First-principles data

compound, case, theory, remark, E_vac − EF [eV]
ZrSeTe, two-dimensional (2D) nanosheet, DFT (PBEsol), -, 4.97
NbTeSe, sheet, DFT (PBEsol), doubtful, 5.29
HfTiSe2Te2, "sheet, -1% biaxial strain in its plane", DFT (PBE), doubtful, 4.94
Sr2CuO2I2, "two-dimensional (2D) nanosheet, in-plane εxx = εyy = -0.5%", PBE+D3(BJ), -, 5.96
TaMoTe4, "sheet, +3% biaxial strain in its plane", DFT (PBE), -, 5.05
MoHfS4, sheet, DFT (PBE), -, 6.18
SeMoO6, sheet, DFT (PBEsol), doubtful, 8.59
ReSTe, "two-dimensional (2D) nanosheet, in the unit cell of NbSTe", RPBE, doubtful, 3.41